Calculated properties

| Compound | Case | Method | Remark | Result |
|---|---|---|---|---|
| AlN(10-10), with one NH2 on each top Al and one H on each top N | band of the symmetric N-H stretch of weakly hydrogen-bonded NH2 bonded to Al (2 modes per cell) at the reacting site after the step N-H* + N-Hf(NH2)3* → (N)2Hf(NH2)2* + NH3 (earlier: HfCl4 binds at N-H and loses Cl as HCl, then NH3 replaces the grafted group's Cl with NH2, releasing HCl (three times)), 0.9 nm² cell | PBEsol | the product may have lower forms | harmonic vibrational frequency (intensity-weighted average) 3372 cm-1 |
| a-In–Ga–Zn–O with cation ratio In:Ga:Zn = 1:1:4 | O atom (bonded to 1 In, 1 Ga and 2 Zn; to 1 In, 1 Ga and 1 Zn without the defect; 2.86 Å from the defect) at interstitial H (charge -1; as H on metal; nearest metals In at 1.8 Å, In at 2.1 Å, Zn at 2.2 Å, Zn at 2.4 Å and Zn at 3.2 Å) | r²SCAN | such values missed their lab check; a learned potential made the glass; usually not the lowest form at this charge; the sign means little, as η is near 1 | nuclear quadrupole coupling constant C_Q of ¹⁷O -3.36 MHz; electric field gradient asymmetry parameter 0.95 |
| reaction NH* + O* → OH* + N* on Al/Cu-terminated η2-CuAl(001) (axes b < c < a) | - | rev-vdW-DF2 | - | TS N···H distance (bond cleavage) 1.34 Å; H-O bond length in the transition state (forming bond) 1.18 Å; rigid-slab imaginary frequency at the first-order saddle point, given as a positive number 1047 cm-1; q_ads(TS), net Bader charge -2.73 e; zero-point energy contribution to the forward activation barrier -0.10 eV |
| polar Pca2₁ ZrO2 with cation-site fractions of 3.12% Ge and 3.12% Ce | unstressed, one Zr30GeCeO64 special quasi-random structure, single-domain, long axis labelled 1, positive 3 along the polarization relative to the fluorite parent phase | HSE06 | not checked against measurements | elastic stiffness C44 82 GPa; elastic stiffness C55 68 GPa; elastic stiffness C66 106 GPa |
| α-GaN | pair made of a B atom occupying a Ga lattice site and a F interstitial, charge -1, C3v symmetry, local vibrational mode: the 5th highest of 7, 2-fold degenerate | r²SCAN | may lie within the host's longitudinal optical band | fraction of the mode's kinetic energy localized on the defect's B atom 0.39; modal KE fraction (N neighbour, 1.62 Å from defect B) 0.08; fraction of the mode's kinetic energy on an N atom 1.63 Å from the defect's B (larger fraction of 2 such atoms) 0.07; kinetic energy distribution (KED) fraction for the more weakly contributing of 2 N atoms located 1.63 Å from the defect B 0.07 |
| clean Ni(111) | ordered monolayer of the phosphonic acid C12H11O3P (R-PO(OH)2 → RPO3H* + ½ H2, R = biphenyl-4-yl), molecular coverage 4.81 nm⁻², 2 per periodic cell | BEEF-vdW on rev-vdW-DF2 geometries | not checked against measurements | monolayer formation energy per molecule from the uncoated substrate and the vapor (negative values favorable) -1.10 eV; work function of the bare surface 5.27 eV |
| a 3-atom Sn cluster on bare CoSi2(111), ending in a Si-Co-Si trilayer | lowest form found, unreacted with the surface | RPBE | the same calculation in r2SCAN+rVV10 missed its lab check | energy per atom to break the cluster up completely into isolated adatoms on the surface -0.56 eV; reaction energy for cluster(N) → cluster(N−1) + isolated adatom, all adsorbed -0.38 eV; binding energy per atom relative to free atoms (positive = bound) 3.30 eV |
| F_i point defect near the interface of a-HfO2 on a-InGaZn4O7 | 0.4 Å into a-InGaZn4O7 from interface 2, 2 Hf neighbours at q = +1, 1 Hf neighbours at q = -1, EF = E_VBM(a-InGaZn4O7), vs. F2 molecules | HISS | one site in one model; includes a wider rearrangement of the stack; the defect moves or rebonds away from this site; not checked against measurements | defect formation energy in charge state +1 -3.66 eV |